Simulation summary

C13H3BBr6F2N2S (P-1, no. 2)
functional: r²SCAN+rVV10
electrons per atom (filled shells, N 2p): 3.5
band centre from the valence band top (filled shells, N 2p): -6.19 eV
electrons per atom (filled shells, S 3p): 3.7
band centre from the valence band top (filled shells, S 3p): -4.16 eV
electrons per atom (filled shells, Br 4p): 4.9
band centre from the valence band top (filled shells, Br 4p): -3.08 eV

KTl3Ce2Se6 (C2/m, no. 12)
functional: r²SCAN+rVV10
electrons per atom (filled shells, Ce 4f): 1.0
band centre from the valence band top (filled shells, Ce 4f): -1.12 eV
electrons per atom (filled shells, Se 4p): 4.5
band centre from the valence band top (filled shells, Se 4p): -1.97 eV

NaLaI4 (P2/m)
functional: r²SCAN+rVV10
electrons per atom (filled shells, La 5d): 1.7
electrons per atom (filled shells, La 4f): 0.2
band centre from the valence band top (filled shells, La 4f): -0.83 eV
electrons per atom (filled shells, I 5p): 5.4
band centre from the valence band top (filled shells, I 5p): -1.22 eV

Mg6In5Ge (P2/m, no. 10)
functional: r2SCAN
electrons per atom (filled shells, Ge 4p): 3.4
band centre from the Fermi level (filled shells, Ge 4p): -2.85 eV

C10H12Cl2CuN4O2 (P-1, no. 2)
functional: r²SCAN+rVV10
electrons per atom (filled shells, N 2p): 3.3
band centre from the valence band top (filled shells, N 2p): -4.66 eV
electrons per atom (filled shells, H 1s): 0.7
band centre from the valence band top (filled shells, H 1s): -5.95 eV
electrons per atom (filled shells, Cl 3p): 5.6
band centre from the valence band top (filled shells, Cl 3p): -1.82 eV

C8H11NO7 (P-1)
functional: r²SCAN+rVV10
electrons per atom (filled shells, N 2p): 4.2
band centre from the valence band top (filled shells, N 2p): -8.28 eV

Na2LiI3 (Immm, no. 71)
functional: r²SCAN+rVV10
electrons per atom (filled shells, I 5p): 5.7
band centre from the valence band top (filled shells, I 5p): -1.12 eV

IrS4 (P21/c)
functional: r²SCAN+rVV10
electrons per atom (filled shells, Ir 5d): 7.6
band centre from the Fermi level (filled shells, Ir 5d): -3.43 eV
electrons per atom (filled shells, S 3p): 4.2
band centre from the Fermi level (filled shells, S 3p): -4.05 eV

Nd7O5(SeO3)4Cl3 (P-1)
functional: r2SCAN
electrons per atom (filled shells, Nd 5d): 1.2
band centre from the valence band top (filled shells, Nd 5d): -2.21 eV
electrons per atom (filled shells, Se 4p): 2.1
band centre from the valence band top (filled shells, Se 4p): -4.90 eV
electrons per atom (filled shells, Cl 3p): 5.6
band centre from the valence band top (filled shells, Cl 3p): -1.33 eV

Ta6Cr3Fe3C2 (Imm2, no. 44)
functional: r2SCAN
electrons per atom (filled shells, C 2p): 3.3
band centre from the Fermi level (filled shells, C 2p): -4.67 eV

GaAl2As3 (Cc)
functional: r2SCAN
electrons per atom (filled shells, As 4p): 3.8
band centre from the valence band top (filled shells, As 4p): -2.66 eV

GdZn3N3 (P63/mmc, no. 194)
functional: r2SCAN
electrons per atom (filled shells, N 2p): 4.6
band centre from the valence band top (filled shells, N 2p): -3.09 eV